Calculated properties

| Crystal | Symmetry | Case | Method | Remark | Result |
|---|---|---|---|---|---|
| MgNi$_{5}$ | Cmmm | (0 1 0) facet, t$_{film}$ = 10.7 Å | SOGGA | - | workfunction 4.83 eV |
| LaIrSiP | P4/nmm | - | MS1 | - | density of states within about 0.4 eV of the Fermi energy 0.319 states/eV per atom |
| C$_{3}$Se$_{2}$Cl$_{4}$ | P2$_{1}$/m | neutral missing C atom (v$_\text{C}$) (next to 2 C), 36-atom supercell, referenced to the pure elements | r2SCAN+rVV10 | - | E$_{f}$ 2.17 eV |
| AlB2-type MgB$_{2}$ | P6/mmm | (10$\bar{1}$1) facet, t$_{film}$ = 12.7 Å | optB86b-vdW | - | workfunction 3.72 eV |
| Sc3As2S | Immm | - | MS-PBEl | - | density of states within about 0.2 eV of the Fermi energy 0.280 states/eV per atom |
| NbFe$_{2}$Pd$_{9}$ | P4/mmm | - | SOGGA | not the ground state | density of states within about 0.4 eV of the Fermi energy 0.891 states/eV per atom; spin polarization P close to the Fermi level -44.67 %; highest spin moment of any atom 3.355 μ_B |
| MoSi$_{2}$C$_{3}$ | P6$_{3}$mc | neutral Cu at an interstitial site (Cu$_\text{i}$), 48-atom simulation cell | optB88-vdW | - | density of states within about 0.4 eV of the Fermi energy 0.341 states/eV per atom |
| Zn$_{3}$Mo$_{2}$O$_{9}$ | P2$_{1}$/m | H at the O position (H$_\text{O}$) (site 7 of 7), sublattice concentration 1/18 | r2SCAN meta-GGA | doubtful: two programs disagree under PBEsol | highest spin moment of any atom 0.452 μ_B |
| Hf$_{3}$TaSe$_{8}$ | P2/m | ultrathin sheet, number of layers: 2 | r2SCAN+SOC | - | calculated band gap 0.00 eV |
| ZrPtGe | Pnma | (0 0 1) facet, t$_{film}$ = 7.7 Å | r2SCAN+SOC | - | surface energy 2.14 J m-2 |
| Hf2Se3 | P21/m | - | DFT (PBEsol) | - | formation energy from the elements -1.28 eV atom⁻¹ |
| InAl$_{2}$P$_{2}$As | I$\bar{4}$m2 | (1 0 0) facet, t$_{film}$ = 4.0 Å | HISS | - | calculated band gap 2.99 eV |
| La2AuGe | - | (110) film, about 10 Å thick (on the ordered crystal's own axes), with Lu for the outermost La | vdW-DF-cx | - | calculated band gap 0.00 eV |
| MnRhP | Pnma | (0 1 0) facet, t$_{film}$ = 7.2 Å | DFT (PBEsol) | - | ⟨d$_{NN}$⟩ 2.314 angstrom; vertical distance between the film's topmost and bottommost nuclei 5.423 angstrom; smallest interatomic separation 2.274 angstrom |
| Ca3SeC3 | P-6m2 | (11-20) surface, 8.1 Å film | r2SCAN meta-GGA | - | electron affinity (EA) 2.04 eV |
| K$_{2}$Sn$_{2}$S$_{5}$ | C2/c | neutral missing S atom (v$_\text{S}$) (site 1 of 3), 36-atom supercell, referenced to the pure elements | r2SCAN meta-GGA | - | E$_{f}$ 2.15 eV |